{"formula": "NbVO5", "sg": "Cm", "xc": "DD-r²SCANH with spin-orbit coupling", "theoretical band gap [eV]": 3.79}
{"formula": "BeSi2O5", "sg": "Aem2", "xc": "the RPA on the volume (on r²SCAN's orbitals)", "volume by the RPA [Å³ per atom]": 11.58}
{"formula": "CuMg3SbF5", "sg": "P2_1", "xc": "r²SCAN+rVV10", "formation energy [eV/atom]": -2.89}
{"formula": "Ti2Al4C5", "sg": "R-3m", "xc": "DFT-r2SCAN", "density [g/cm³]": 3.64, "energy above competing phases [meV/atom]": 74, "cohesive energy [eV/atom]": 6.04, "states at Fermi level [per eV per atom]": 0.18}
{"formula": "CsGa3Te8Cl12", "sg": "P1", "xc": "r²SCAN+rVV10", "bulk modulus [GPa]": 11}
{"formula": "CdInMoO4", "sg": "Imma", "xc": "r²SCAN+U", "density [g/cm³]": 6.73, "energy above competing phases [meV/atom]": 6}
{"formula": "InWO", "sg": "P-3", "xc": "DFT-r2SCAN", "volume [Å³/atom]": 17.1}
{"formula": "SrCeMnCrO6", "sg": "P21", "xc": "r²SCAN+U", "net magnetic moment [μB/atom]": 0.00}
{"formula": "Bi2SnSe4", "sg": "R-3m", "xc": "r²SCAN+rVV10", "formation energy [eV/atom]": -0.44}
{"formula": "BiScO2", "sg": "P-1", "xc": "r²SCAN+rVV10", "formation energy [eV/atom]": -2.64}
{"formula": "FeP3N6", "sg": "P4_32_12", "xc": "r²SCAN+rVV10", "largest atomic moment [μB]": 3.82, "magnetisation [T]": 0.00, "lead of parallel spins over the best other order [meV per magnetic atom]": -26}
{"formula": "calcium orthosilicate", "sg": "Pbam", "xc": "DFT-r2SCAN", "theoretical band gap [eV]": 3.95}